Calculated properties

Lu2Ir3Si5 (Ibam), r2SCAN structure, axes c < a < b | GGA-PBEsol | mean Fermi velocity v_F: 3.78 ×10⁵ m/s
N₂O/Si(100)-(2×1) with OH and H on opposite ends of each dimer and every OH on the same side of the row, coverage 0.85 per nm², reacted: split into N2 (unbound) and O (on Si), 1 N-O bond opened | RPBE-D3//r2SCAN+rVV10 (remark: not checked against measurements; other products may be lower) | energy change on reactive adsorption of the gas-phase molecule (negative if exothermic): -4.40 eV
Mo_Al point defect in the uppermost plane of the Al-terminated (110) facet of γ-TiAl, indices in the basis of the four-atom cell's lattice vectors | r2SCAN+rVV10 on rescaled rev-vdW-DF2 geometries (remark: the same calculation in rev-vdW-DF2 missed its lab check on pure metals; the slab may have a lower magnetic state) | energy to replace one aluminum atom with molybdenum using the elemental solids as reservoirs: 1.64 eV | segregation energy E_seg with respect to the same type of site at a depth of 5.5 Å (negative if this site is favoured): 0.79 eV
aqueous conversion of [Te(C6H5O7)(OH)4]⁻ (octahedral, singlet, ligand bound by 1 alcohol O and 1 carboxyl O, protonated at carboxyl O) to [TeO(C6H5O7)(OH)2]⁻ (octahedral, singlet, ligand bound by 1 alcohol O and 2 carboxyl O, protonated at carboxyl O), balanced by liquid water; ligand, in any protonation state: citrate | LC-ωPBE-D3(BJ)/SMD//B3LYP-D4 with no outer waters (remark: not checked against measurements) | standard Gibbs energy change (ΔG°, 25 °C): -7.3 kJ/mol
dissociative electron capture by gaseous GaHI₂ to give GaI₂ + H⁻ | ωB97M-V//ωB97X-D3(BJ) (remark: not checked against measurements) | E_th (thermochemical, 0 K): 2.27 eV
amorphous InGaZnO4 (cooled at 270 K/ps), O atom (bonded to 1 In, 1 Ga and 2 Zn; to 1 In, 1 Ga and 1 Zn without the defect; 3.40 Å from the defect) at interstitial H (charge +1; as a hydroxyl; nearest metals In at 2.7 Å, Zn at 2.8 Å, In at 2.8 Å, In at 3.1 Å and In at 3.1 Å) | r²SCAN (remark: not checked against measurements; a learned potential made the glass; includes a lasting rearrangement of the glass; without the cell's charged background, about 0.2 eV higher per unit of positive charge; with the core hole its sign may differ) | initial-state O 1s core-level binding energy shift relative to the O average in the defect-free film: -0.02 eV | initial-state contribution to the O 1s binding energy shift, referenced to the same atom with no defect present: 0.00 eV
Cu (Fm-3m), Ti-O pair (Ti on Cu's site and interstitial O), 108-site supercell, 4.12 Å apart, sharing 1 host neighbour, O beside 6 Cu | RPBE on rescaled r2SCAN geometries (remark: not checked against measurements) | binding energy (positive for attraction): 0.054 eV
gaseous Rh(CNMe)⁻, singlet, anion of: (methyl isocyanide)rhodium | ωB97M-V//ωB97X-D3(BJ) | electronic energy of the triplet state with respect to the singlet state: 0.55 eV
non-crystalline SiO₂ with 4.1 surface OH groups per square nanometer, bis(ethylcyclopentadienyl)ruthenium adsorbed on a full inhibitor layer of tris(dimethylamino)(methyl)silane (bound by SiMe(NMe2)3 + H* → SiC5H15N2* + C2H7N; 1.4 per nm²), less one molecule per cell,, 1.45 nm² supercell, gas pressure 10 Pa | transition-state theory on HSE06-D3(BJ)//r2SCAN+rVV10 (remark: not checked against measurements; one patch of a glass that a learned potential made; the slab has a lower form; with estimated vibrations) | log10 θ_eq of the intact molecule at 250 °C, neglecting reactions: -3.2
amorphous Ga2O3, O atom (bonded to 3 Ga; 3.22 Å from the defect) at an O vacancy holding one H (charge -1; as H on metal; the missing O was bonded to 3 Ga; nearest metals Ga at 1.5 Å, Ga at 1.7 Å, Ga at 2.2 Å, Ga at 2.9 Å and Ga at 3.4 Å) | r²SCAN (remark: such values missed their lab check; a learned potential made the glass; metals trap two of the electrons, and in HSE06 such forms are almost never as stable as charge +1; includes a lasting rearrangement of the glass) | ¹⁷O C_Q: 6.09 MHz | η (EFG): 0.12
NH₃* + Br* -> NH₂* + HBr* on Mo (321) | RPBE//rev-vdW-DF2 (remark: not checked against measurements) | Δ_rE for separately adsorbed species: 1.54 eV
Ta(HBr)(NH₂)Br₂* → Ta(NH₂)Br₂* + HBr* on the N-terminated ε-TaN(101̄1) surface | harmonic transition-state theory on rev-vdW-DF2 (remark: this method missed its lab check on barriers; only an estimate, as no saddle converged) | log10 of the backward rate constant in site⁻¹ s⁻¹ at 300 °C and unit coverages: 7.9
tetragonal HfO₂ (P42/nmc), coherent with the (101) plane of the polar phase at -1% biaxial strain, in its own most stable orientation | HSE06 on r2SCAN+rVV10 geometries (remark: the same calculation in r2SCAN+rVV10 missed its lab check) | film energy relative to the polar orthorhombic phase (Pca2_1) film: 79.5 meV per formula unit
intermetallic ZrIr (#63), J ⟂ [101̄] within the (101) surface plane, single crystal, Fuchs-Sondheimer-type diffuse surfaces with p = 0 | r2SCAN + a Boltzmann size-effect model (remark: not checked against measurements; its bulk resistivity comes from a calculation that missed its lab check) | resistivity of a 5 nm wide square wire at 295 K: 158 μΩ cm | resistivity of a 10 nm wide square wire at 295 K: 101 μΩ cm | resistivity of a 20 nm wide square wire at 295 K: 71.0 μΩ cm
extra Tl atom in organosilicate glass (SiCOH) with CH₂ as a quarter of its bridges, total cell charge 0, mean over cells of the lowest-energy site | PBEsol on r2SCAN geometries (remark: not checked against measurements; the glass is a bond-switching model) | E_sol vs. bulk Tl: 2.00 eV | E_sol (ref. free Tl atom): -0.39 eV
freestanding corundum-type Al₂O₃ (α phase, R3̄c) nanosheet with (0001) faces and a thickness of 7 cation layers, indexed on a 4.8 × 4.8 × 13.0 Å cell, 2×2 cell, bare, doped with 1 Y for Al per 78 Å² cell, dopants in the second cation layer | r2SCAN+rVV10 (remark: not checked against measurements; the k-mesh can miss a band edge) | ionisation energy at the face closer to the dopants: 6.33 eV | ionization energy (IE) on the side opposite the dopants: 6.53 eV | dopant-side electron affinity: 1.32 eV | electron affinity of the far surface: 1.51 eV | theoretical band gap E_g (counting any surface states): 5.02 eV
reaction Si(CH3)(OCH(CH2N(CH3)2)(CH3))* → SiOCH(CH2N(CH3)2)(CH3)* + CH3* on Ni(111) | optB88-vdW//rev-vdW-DF2 (remark: the same calculation in rev-vdW-DF2 missed its lab check) | activation energy from the adsorbed reactant: 1.04 eV
BaIrGe₃ (barium iridium germanide) (#107), at the r2SCAN equilibrium geometry | LAK + Boltzmann transport with a constant relaxation time (remark: the same calculation in r2SCAN missed its lab check on Hall coefficients for a constant mean free path; the mean Hall coefficient's sign depends on the scattering that is assumed) | 295 K ordinary Hall coeff. (low field, B along a, − for electrons, + for holes): 2.16 ×10⁻¹⁰ m³/C | ordinary weak-field Hall coefficient at 295 K with the field along the c axis (negative for electron-like carriers): 5.85 ×10⁻¹⁰ m³/C | directionally averaged low-field Hall coefficient R_0 at T = 295 K: 3.39 ×10⁻¹⁰ m³/C
the reaction cyclo[CH(SiH)CHCHCHCH]* → (Cp)* + SiH* on Ni/Si-terminated NiSi(010) (axes b < a < c) | rev-vdW-DF2 (remark: not checked against measurements) | Δ_rE for separately adsorbed species: -0.24 eV
Ge (Fd-3m), interstitial H at the Lomer edge dislocation, Burgers vector 1/2⟨110⟩, line along ⟨110⟩, glide plane (001), core structure: 5/7 ring, one defect per 16.1 Å of line | HSE06 on r2SCAN geometries (remark: the same calculation in r2SCAN missed its lab check in Si; an electronic state is unsure; the crystal between the cell's cores is strongly sheared) | E_b to the dislocation (E_b > 0 attractive), E_F − E_VBM = 0.05 eV: 0.51 eV | E_b to the dislocation (E_b > 0 attractive), E_F − E_VBM = 0.14 eV: 0.60 eV
fluorinated monoclinic HfO2(-111), with 18.3 F per nm², reaction Hf(hfac)3* + F* → Hf vacancy + HfF(hfac)3(g) at a top Hf atom (originally bonded to already come out onto the surface, 6.3 Å from its site, and has 6 F), in a rebuilt form of the surface, 1.31 nm² cell | RPBE//r2SCAN+rVV10 (remark: not checked against measurements; crowded by its periodic images; the surface has many rebuilt forms, and lower ones may exist; the surface is metastable, as it has a lower form) | desorption energy of the etching product: -1.40 eV
Zintl phase sodium thallide, at the r2SCAN equilibrium geometry | r2SCAN+SOC + Boltzmann transport with a constant relaxation time (remark: the same calculation in r2SCAN missed its lab check on Hall coefficients for a constant mean free path; the lattice has imaginary phonons at 295 K in one or more functionals) | ordinary Hall coefficient R_0 in the weak-field limit at 295 K (negative for electron-like carriers): -13.0 ×10⁻¹⁰ m³/C
bare RuAl(110), surface Ru atom (bonded to 6 Al and 4 Ru, and to C and Al of the adsorbate; 0.2 Å above the adsorbate-free surface's top heavy atom) beside intact adsorbed AlMe2Cl, coverage 1.00 per nm² | r2SCAN on r2SCAN+rVV10 geometries (remark: at best metastable, as a reacted form is lower) | Bader effective charge of ruthenium in the ground state: -1.86 e | Bader charge of Ru with the core hole (hole charge included): -1.60 e
rs-Ga₀.₇₅Sc₀.₂₅N with 2.08 cation% Lu, stress-free, Ga₃₅Sc₁₂LuN₄₈ SQS supercell, one configuration | r2SCAN+rVV10 | mean q_B(Ga): 1.71 e | mean q_B(Sc): 1.92 e | mean q_B(Lu): 1.97 e | mean q_B(N): -1.77 e
single Ru adatom on a pseudomorphic Pt bilayer on Ru(0001) | r2SCAN+rVV10 (remark: the adatom is metastable, as it's lower once it enters or rearranges the surface; the added element's arrangement is assumed) | nearest Pt neighbor distance at the minimum-energy binding site: 2.49 angstrom | adatom height at the lowest-energy site, relative to the outermost atom of the clean surface: 1.95 angstrom | atoms-in-molecules (AIM) charge at the lowest-energy site: 0.57 e | adatom spin moment magnitude (Hirshfeld) at the preferred adsorption site: 2.95 μB
gas-phase reaction WO2F → WOF + O | rev-vdW-DF2//PBE0-D3(BJ) (remark: not checked against measurements) | ΔH_r(T = 298 K): 746.5 kJ/mol
a-Ga-Zn-O (cation ratio Ga:Zn = 5:1), O atom (of a hydroxyl; neighbours Zn at 1.98 Å (which has 5 O), Ga at 2.11 Å (5 O), Ga at 2.18 Å (5 O); H at 0.969 Å; 0.97 Å from the defect) at interstitial H (charge +1; as a hydroxyl; nearest metals Ga at 2.4 Å, Zn at 2.4 Å, Ga at 2.6 Å, Ga at 3.1 Å and Ga at 3.2 Å) | LAK on r2SCAN geometries (remark: such values missed their lab check; a learned potential made the glass) | ¹⁷O C_Q: -6.43 MHz | η (EFG): 0.41
(Sc, Ta) co-doped monoclinic HfO₂ (P21/c) with 3.12% Sc and 3.12% Ta on the cation sites, stress-free, Hf₃₀ScTaO₆₄ SQS supercell, one configuration | LDA (remark: not checked against measurements) | shortest lattice parameter of the pseudocubic cell: 5.043 angstrom | intermediate axis length of the pseudocubic unit cell: 5.136 angstrom | longest cell edge in the pseudocubic setting: 5.209 angstrom
H-Si(100) (2×1, singly terminated dimer atoms) relative to a-SiO₂ at a surface OH coverage of 4.1 nm⁻², initial uptake of tricarbonyl(trimethylenemethane)ruthenium after the inhibitor acetic acid (100 Pa; a layer with a one-molecule gap in each cell wherever it stays), precursor pressure at the surface 10 Pa | transition-state theory on r2SCAN+rVV10 (no better than guessing on published processes) (remark: this method missed its lab check on sticking probabilities; first steps on ideal surfaces, not a film's selectivity; one patch of a glass that a learned potential made; the reference surface relaxed to a lower form; the slab has a lower form; this approach missed its lab check on selectivity; uptake on H-terminated Si is rough) | log10 of the ratio of the uptake rate on H-terminated Si to that on SiO₂ at 150 °C: -2.7
bare W(110) surface, reaction SiH3(NSi2H6) → Si3NH7* + H* + H* (in which further bonds part too), 1.13 nm² supercell | RPBE//r2SCAN+rVV10 (remark: not checked against measurements; other bonds change too; the path is probably at a poor site) | ΔE, separated reactants → adsorbed products: -3.68 eV
a-In-Zn-O (cation ratio In:Zn = 1:3), In atom (bonded to 5 O at 2.10 to 2.18 Å), quenched structure 3, no defects | LAK on r2SCAN geometries (remark: such values missed their lab check, which had only other elements; a learned potential made the glass) | indium-115 quadrupolar coupling C_Q: 203 MHz
fluorite-type nickel disilicide, silver atom occupying a nickel lattice site (Ag_Ni) | r²SCAN (remark: not checked against measurements) | relaxation volume ΔV_rel: 15.5 Å³ | dE_f/dε for biaxial strain in the (001) plane, tension positive: -96 meV/% | strain derivative of the defect formation energy under uniaxial tension along [100]: -28 meV/%